Al(CH3)3* + CuI* → Al(CH3)3I* + Cu* on Al/Cu-terminated θ-CuAl2(101); harmonic transition-state theory on r2SCAN+rVV10//rev-vdW-DF2 (remark: the same calculation in rev-vdW-DF2 missed its lab check on barriers; the surface itself rearranges; no saddle was found on the path; further bonds break past the saddle); log10 of the forward rate constant in s⁻¹ at 200 °C, per site at unit coverages: 8.6; log10 of the forward rate constant in s⁻¹ at 300 °C, per site at unit coverages: 9.5; log10 of the forward rate constant in s⁻¹ at 400 °C, per site at unit coverages: 10.2; log10 of the reverse rate constant in s⁻¹ at 300 °C, per site at unit coverages: 13.1
surface dissociation step HfHNF* + * → HfNF* + H* on Hf/N-terminated HfN(100); harmonic transition-state theory on optB88-vdW//rev-vdW-DF2 (remark: the same calculation in rev-vdW-DF2 missed its lab check on barriers); decadic logarithm of the forward rate coefficient in s⁻¹ at 200 °C: 3.6; decadic logarithm of the forward rate coefficient in s⁻¹ at 300 °C: 5.4; decadic logarithm of the forward rate coefficient in s⁻¹ at 400 °C: 6.6; log10 of the reverse rate constant in s⁻¹ at 300 °C, per site at unit coverages: 9.0
reaction Ni(tmeda)(CH3)Cl* → Ni(tmeda)Cl* + CH3* on Al-terminated Ni2Al3(10-11), tmeda: tetramethylethylenediamine; harmonic transition-state theory on r2SCAN+rVV10//rev-vdW-DF2 (remark: the same calculation in rev-vdW-DF2 missed its lab check on barriers; a bond is so stretched that an adsorbate may be little more than its pieces); decadic logarithm of the forward rate coefficient in s⁻¹ at 200 °C: 9.3; decadic logarithm of the forward rate coefficient in s⁻¹ at 300 °C: 9.9; decadic logarithm of the forward rate coefficient in s⁻¹ at 400 °C: 10.4
CH3CHCH2(ads) → CH2CHCH2(ads) + H(ads) on Al-terminated NiAl(100); harmonic transition-state theory on optB88-vdW//rev-vdW-DF2 (remark: the same calculation in rev-vdW-DF2 missed its lab check on barriers); decadic logarithm of the forward rate coefficient in s⁻¹ at 200 °C: 3.9; decadic logarithm of the forward rate coefficient in s⁻¹ at 300 °C: 5.5; decadic logarithm of the forward rate coefficient in s⁻¹ at 400 °C: 6.6; log10 of the reverse rate constant in s⁻¹ at 300 °C, per site at unit coverages: 1.6; log10 of the reactive uptake coefficient per gas-surface collision at T = 300 °C: 0.0
reaction Ni(EtCp)2* → Ni(cyclo[C(CHCH3)CHCHCHCH])(EtCp)* + H* on Ni/Si-terminated NiSi(010) (axes b < a < c); harmonic transition-state theory on rev-vdW-DF2 (remark: this method missed its lab check on barriers); decadic logarithm of the forward rate coefficient in s⁻¹ at 200 °C: 5.8; decadic logarithm of the forward rate coefficient in s⁻¹ at 300 °C: 7.1; decadic logarithm of the forward rate coefficient in s⁻¹ at 400 °C: 7.9; log10 of the reactive uptake coefficient per gas-surface collision at T = 300 °C: 0.0
C–SiH bond scission in cyclo[CH(SiH)CHCHCHCH]* giving (Cp)* + SiH* on Si/Ti-terminated C54-TiSi2(131) (lattice axes a < b < c); harmonic transition-state theory on optB88-vdW//rev-vdW-DF2 (remark: the same calculation in rev-vdW-DF2 missed its lab check on barriers); decadic logarithm of the forward rate coefficient in s⁻¹ at 200 °C: 10.5; decadic logarithm of the forward rate coefficient in s⁻¹ at 300 °C: 10.7; decadic logarithm of the forward rate coefficient in s⁻¹ at 400 °C: 10.9; log10 of the reverse rate constant in s⁻¹ at 300 °C, per site at unit coverages: 1.7
CH2C(a) → CH2(a) + C(a), Ti5Si3(0001), Si/Ti termination; harmonic transition-state theory on optB88-vdW//rev-vdW-DF2 (remark: the same calculation in rev-vdW-DF2 missed its lab check on barriers; the program warned about an electronic state; an adsorbed atom has sunk below the surface); decadic logarithm of the forward rate coefficient in s⁻¹ at 200 °C: 12.3; decadic logarithm of the forward rate coefficient in s⁻¹ at 300 °C: 12.5; decadic logarithm of the forward rate coefficient in s⁻¹ at 400 °C: 12.7; log10 of the reverse rate constant in s⁻¹ at 300 °C, per site at unit coverages: -11.0
the reaction Co(tmeda)Cl2* + BH2* → Co(tmeda)Cl* + BH2Cl* on Co(0001), tmeda: tetramethylethylenediamine; harmonic transition-state theory on RPBE//rev-vdW-DF2 (remark: a bond is so stretched that an adsorbate may be little more than its pieces; the barrier may be far too high, as the path may not begin at the reactant's lowest pose; the path's real top is probably higher; only an estimate, as no saddle converged; further bonds break past the saddle); log10 of the forward rate constant in s⁻¹ at 200 °C, per site at unit coverages: -7.9; log10 of the forward rate constant in s⁻¹ at 300 °C, per site at unit coverages: -4.4; log10 of the forward rate constant in s⁻¹ at 400 °C, per site at unit coverages: -1.9
the reaction ScI3* + SiCl3* → ScI2* + SiCl3I* on Sc/Si-terminated ScSi(010) (axes c < a < b); harmonic transition-state theory on optB88-vdW//rev-vdW-DF2 (remark: the same calculation in rev-vdW-DF2 missed its lab check on barriers; close to its periodic image, so may depend on the cell's size; only an estimate, as no saddle converged; a reactant or product has no intact minimum; further bonds break past the saddle); log10 of the forward rate constant in s⁻¹ at 200 °C, per site at unit coverages: 5.9; log10 of the forward rate constant in s⁻¹ at 300 °C, per site at unit coverages: 7.1; log10 of the forward rate constant in s⁻¹ at 400 °C, per site at unit coverages: 7.9
ZrI2_ads + H_ads → ZrI_ads + HI_ads on the Al-terminated D023-ZrAl3(110) surface; harmonic transition-state theory on r2SCAN+rVV10//rev-vdW-DF2 (remark: the same calculation in rev-vdW-DF2 missed its lab check on barriers; the path's real top is probably higher; only an estimate, as no saddle converged); log10 of the forward rate constant in s⁻¹ at 200 °C, per site at unit coverages: -9.2; log10 of the forward rate constant in s⁻¹ at 300 °C, per site at unit coverages: -5.1; log10 of the forward rate constant in s⁻¹ at 400 °C, per site at unit coverages: -2.3; log10 of the reverse rate constant in s⁻¹ at 300 °C, per site at unit coverages: 13.1
reaction Pt(CH3)2(CO)2* → Pt(CH3)(CO)2* + CH3* on Si-terminated PtSi(011) (axes b < a < c) precovered with 17.7 Pt per nm², lateral cell area: 1.58 nm²; harmonic transition-state theory on RPBE//rev-vdW-DF2 (remark: an adsorbed state may be short-lived; it may split as it lands; may be too fast, as any rise to the separated fragments isn't counted); decadic logarithm of the forward rate coefficient in s⁻¹ at 200 °C: 7.6; decadic logarithm of the forward rate coefficient in s⁻¹ at 300 °C: 8.6; decadic logarithm of the forward rate coefficient in s⁻¹ at 400 °C: 9.2
O2(ads) → 2 O(ads) on the Rh(111) surface with a preadsorbed MeCp coverage of 1.9 nm⁻², lateral cell area: 1.57 nm²; harmonic transition-state theory on rev-vdW-DF2 (remark: this method missed its lab check on clean surfaces' barriers); decadic logarithm of the forward rate coefficient in s⁻¹ at 200 °C: 12.5; decadic logarithm of the forward rate coefficient in s⁻¹ at 300 °C: 12.6; decadic logarithm of the forward rate coefficient in s⁻¹ at 400 °C: 12.7; log10 of the reverse rate constant in s⁻¹ at 300 °C, per site at unit coverages: -9.1
the reaction RuCp2* → Ru(cyclo[CCHCHCHCH])(Cp)* + H* on Ru(10-15) precovered with 11.8 H per nm², 1.69 nm² cell; harmonic transition-state theory on r2SCAN+rVV10//rev-vdW-DF2 (remark: the same calculation in rev-vdW-DF2 missed its lab check on clean surfaces' barriers; an adsorbate's ring lies on the surface, and has nearly left its metal; may be too fast, as any rise to the separated fragments isn't counted); decadic logarithm of the forward rate coefficient in s⁻¹ at 200 °C: 8.8; decadic logarithm of the forward rate coefficient in s⁻¹ at 300 °C: 9.6; decadic logarithm of the forward rate coefficient in s⁻¹ at 400 °C: 10.1
reaction Al(Me-amd)(CH3)2* → Al(Me-amd)(CH3)* + CH3* on Al/Cu-terminated η2-CuAl(001) (axes b < c < a), Me-amd: N,N'-dimethylacetamidinate; harmonic transition-state theory on RPBE//rev-vdW-DF2; decadic logarithm of the forward rate coefficient in s⁻¹ at 200 °C: 12.1; decadic logarithm of the forward rate coefficient in s⁻¹ at 300 °C: 12.4; decadic logarithm of the forward rate coefficient in s⁻¹ at 400 °C: 12.6; log10 of the reverse rate constant in s⁻¹ at 300 °C, per site at unit coverages: 4.2; log10 of the reactive uptake coefficient per gas-surface collision at T = 300 °C: -8.5
reaction HfCpCl3* + H* → HfCpCl2* + HCl* on Si-terminated HfSi(210) (axes b < c < a); harmonic transition-state theory on optB88-vdW//rev-vdW-DF2 (remark: the same calculation in rev-vdW-DF2 missed its lab check on barriers; a reactant or product has no intact minimum); log10 of the forward rate constant in s⁻¹ at 200 °C, per site at unit coverages: -6.8; log10 of the forward rate constant in s⁻¹ at 300 °C, per site at unit coverages: -3.1; log10 of the forward rate constant in s⁻¹ at 400 °C, per site at unit coverages: -0.6
reaction CH2C(CH2)NC* → CH2CCH2* + CN* on Ni-terminated δ-Ni2Si(100) (axes b < a < c) precovered with 8.6 SiCl per nm², lateral cell area: 1.05 nm²; harmonic transition-state theory on optB88-vdW//rev-vdW-DF2 (remark: the same calculation in rev-vdW-DF2 missed its lab check on clean surfaces' barriers; the layer has a lower arrangement that the search missed; the layer rearranges into a higher form than its reference, and a lower one may exist); decadic logarithm of the forward rate coefficient in s⁻¹ at 200 °C: -5.0; decadic logarithm of the forward rate coefficient in s⁻¹ at 300 °C: -2.2; decadic logarithm of the forward rate coefficient in s⁻¹ at 400 °C: -0.3
the reaction NiCp(NO)* + O* → Ni(NO)* + cyclo[CH(O)CHCHCHCH]* on Ni(111); harmonic transition-state theory on r2SCAN+rVV10//rev-vdW-DF2 (remark: the same calculation in rev-vdW-DF2 missed its lab check on barriers; the barrier may be too low, as DFT didn't follow the whole path; only an estimate, as no saddle converged); log10 of the forward rate constant in s⁻¹ at 200 °C, per site at unit coverages: -9.2; log10 of the forward rate constant in s⁻¹ at 300 °C, per site at unit coverages: -5.3; log10 of the forward rate constant in s⁻¹ at 400 °C, per site at unit coverages: -2.6
reaction HCOOH* → HCO* + OH* on Ir(211) precovered with 1.6 acac per nm², 1.82 nm² cell, acac: acetylacetonate; harmonic transition-state theory on optB88-vdW//rev-vdW-DF2 (remark: the same calculation in rev-vdW-DF2 missed its lab check on clean surfaces' barriers; the layer rearranges into a lower form than its reference; the layer has a lower arrangement that the search missed; counts from the reactant's rearranged layer; the top may be too high, as its layer is in a higher form than the reactant's; the search may have missed a lower arrangement of the layer); decadic logarithm of the forward rate coefficient in s⁻¹ at 200 °C: 5.1; decadic logarithm of the forward rate coefficient in s⁻¹ at 300 °C: 6.3; decadic logarithm of the forward rate coefficient in s⁻¹ at 400 °C: 7.1
the reaction MoF6* → MoF5* + F* on Si-terminated Mo3Si(110) precovered with 7.4 Cl per nm², 1.35 nm² cell; harmonic transition-state theory on optB88-vdW//rev-vdW-DF2 (remark: the same calculation in rev-vdW-DF2 missed its lab check on clean surfaces' barriers; the layer rearranges into a higher form than its reference, and a lower one may exist; may be too fast, as any rise to the separated fragments isn't counted); decadic logarithm of the forward rate coefficient in s⁻¹ at 200 °C: 10.6; decadic logarithm of the forward rate coefficient in s⁻¹ at 300 °C: 11.0; decadic logarithm of the forward rate coefficient in s⁻¹ at 400 °C: 11.2
surface reaction HI(ads) + F(ads) → HF(ads) + I(ads) on Mo(110) bearing 10.7 preadsorbed F per nm², lateral cell area: 1.12 nm²; harmonic transition-state theory on r2SCAN+rVV10//rev-vdW-DF2 (remark: the same calculation in rev-vdW-DF2 missed its lab check on clean surfaces' barriers; an adsorbed state may be short-lived; the layer rearranges into a higher form than its reference, and a lower one may exist; the layer has a lower arrangement that the search missed); log10 of the forward rate constant in s⁻¹ at 200 °C, per site at unit coverages: 10.4; log10 of the forward rate constant in s⁻¹ at 300 °C, per site at unit coverages: 10.8; log10 of the forward rate constant in s⁻¹ at 400 °C, per site at unit coverages: 11.0; log10 of the reverse rate constant in s⁻¹ at 300 °C, per site at unit coverages: 2.5
RuF* dissociation to Ru* + F* at the Al/Ru-terminated RuAl(110) surface; harmonic transition-state theory on r2SCAN+rVV10//rev-vdW-DF2 (remark: the same calculation in rev-vdW-DF2 missed its lab check on barriers; the saddle has no imaginary mode on a rigid slab; the slab's lower magnetic state isn't used); decadic logarithm of the forward rate coefficient in s⁻¹ at 200 °C: 8.0; decadic logarithm of the forward rate coefficient in s⁻¹ at 300 °C: 8.8; decadic logarithm of the forward rate coefficient in s⁻¹ at 400 °C: 9.3; log10 of the reverse rate constant in s⁻¹ at 300 °C, per site at unit coverages: 11.2
reaction Co(Me-amd)2* → Co(CH3NC(CH2)NCH3)(Me-amd)* + H* on Si-terminated CoSi2(111) precovered with 6.1 I per nm², 1.49 nm² cell, Me-amd: N,N'-dimethylacetamidinate; harmonic transition-state theory on rev-vdW-DF2 (remark: this method missed its lab check on clean surfaces' barriers; an adsorbed state may be short-lived; the surface itself rearranges; the search may have missed a lower arrangement of the layer; may be too fast, as any rise to the separated fragments isn't counted); decadic logarithm of the forward rate coefficient in s⁻¹ at 200 °C: -8.9; decadic logarithm of the forward rate coefficient in s⁻¹ at 300 °C: -5.4; decadic logarithm of the forward rate coefficient in s⁻¹ at 400 °C: -2.9
reaction Mo(HN(CH3)2)(N(CH3)2)3(NH2)* → Mo(N(CH3)2)3(NH2)* + HN(CH3)2* on Mo/N-terminated β-Mo2N(001); harmonic transition-state theory on RPBE//rev-vdW-DF2 (remark: the barrier may be too low, as DFT didn't follow the whole path); decadic logarithm of the forward rate coefficient in s⁻¹ at 200 °C: 10.9; decadic logarithm of the forward rate coefficient in s⁻¹ at 300 °C: 11.6; decadic logarithm of the forward rate coefficient in s⁻¹ at 400 °C: 12.1; log10 of the reverse rate constant in s⁻¹ at 300 °C, per site at unit coverages: -3.5
the reaction CH3C(C)NCCHN* → CH3C(C)NC* + HCN* on Al/Co-terminated CoAl(110) precovered with 3.3 AlCl per nm², 0.91 nm² cell; harmonic transition-state theory on rev-vdW-DF2 (remark: this method missed its lab check on clean surfaces' barriers; the barrier may be too high, as the path starts above the reactants' lowest state); decadic logarithm of the forward rate coefficient in s⁻¹ at 200 °C: 0.8; decadic logarithm of the forward rate coefficient in s⁻¹ at 300 °C: 3.1; decadic logarithm of the forward rate coefficient in s⁻¹ at 400 °C: 4.7; log10 of the reverse rate constant in s⁻¹ at 300 °C, per site at unit coverages: -5.6
Al(acac)(CH3)* → Al(acac)* + CH3* on the Pt(111) surface, acac: acetylacetonate; harmonic transition-state theory on RPBE//rev-vdW-DF2; decadic logarithm of the forward rate coefficient in s⁻¹ at 200 °C: 12.9; decadic logarithm of the forward rate coefficient in s⁻¹ at 300 °C: 12.9; decadic logarithm of the forward rate coefficient in s⁻¹ at 400 °C: 12.9; log10 of the reverse rate constant in s⁻¹ at 300 °C, per site at unit coverages: 7.2
SiHCl3* → SiCl3* + H* on I-precovered, Si-terminated NbSi2(10-12) (5.2 I/nm²), lateral cell area: 1.53 nm²; harmonic transition-state theory on RPBE//rev-vdW-DF2 (remark: the surface itself rearranges; may be too fast, as any rise to the separated fragments isn't counted; the reactant is unbound in this method, so this means little); decadic logarithm of the forward rate coefficient in s⁻¹ at 200 °C: -1.5; decadic logarithm of the forward rate coefficient in s⁻¹ at 300 °C: 0.8; decadic logarithm of the forward rate coefficient in s⁻¹ at 400 °C: 2.5
reaction Ti(N(CH3)2)2Cl2* → Ti(CH3NCH2)(N(CH3)2)Cl2* + H* on Al-terminated Al3Ti(110) precovered with 8.6 Cl per nm², lateral cell area: 1.4 nm²; harmonic transition-state theory on rev-vdW-DF2 (remark: this method missed its lab check on clean surfaces' barriers; the surface itself rearranges; may include a further rebuilding of the surface; the layer is metastable; may be too fast, as any rise to the separated fragments isn't counted); decadic logarithm of the forward rate coefficient in s⁻¹ at 200 °C: -0.8; decadic logarithm of the forward rate coefficient in s⁻¹ at 300 °C: 1.5; decadic logarithm of the forward rate coefficient in s⁻¹ at 400 °C: 3.1; log10(sr) at 300 °C, with sr the reactive sticking coefficient without blocking by the layer: -11.4
dissociation of adsorbed AlI3 into AlI2* and I* on Al-terminated Al3Ta(110) bearing 8.6 CH3O per nm², lateral cell area: 1.4 nm²; harmonic transition-state theory on r2SCAN+rVV10//rev-vdW-DF2 (remark: the same calculation in rev-vdW-DF2 missed its lab check on clean surfaces' barriers; an adsorbed state may be short-lived; the layer has a lower arrangement that the search missed; the surface itself rearranges; only an estimate, as no saddle converged; may be too fast, as any rise to the separated fragments isn't counted); decadic logarithm of the forward rate coefficient in s⁻¹ at 200 °C: 2.2; decadic logarithm of the forward rate coefficient in s⁻¹ at 300 °C: 4.0; decadic logarithm of the forward rate coefficient in s⁻¹ at 400 °C: 5.3
the reaction CH3CCCCH2* → CH3CC* + CH2C* on Al/Rh-terminated RhAl(110) precovered with 15.8 Al per nm², 1.01 nm² cell; harmonic transition-state theory on RPBE//rev-vdW-DF2 (remark: the surface itself rearranges; only an estimate, as no saddle converged); decadic logarithm of the forward rate coefficient in s⁻¹ at 200 °C: -5.3; decadic logarithm of the forward rate coefficient in s⁻¹ at 300 °C: -2.2; decadic logarithm of the forward rate coefficient in s⁻¹ at 400 °C: 0.1; log10 of the reverse rate constant in s⁻¹ at 300 °C, per site at unit coverages: 4.1
H2* + Cl* → HCl* + H* on CoSi(100) (Co/Si termination, precovered with 8.5 Cl per nm²), lateral cell area: 1.17 nm²; harmonic transition-state theory on optB88-vdW//rev-vdW-DF2 (remark: the same calculation in rev-vdW-DF2 missed its lab check on clean surfaces' barriers; the surface itself rearranges; the layer rearranges into a higher form than its reference, and a lower one may exist; the barrier may be too high, as the path starts above the reactants' lowest state); log10 of the forward rate constant in s⁻¹ at 200 °C, per site at unit coverages: 4.2; log10 of the forward rate constant in s⁻¹ at 300 °C, per site at unit coverages: 5.7; log10 of the forward rate constant in s⁻¹ at 400 °C, per site at unit coverages: 6.7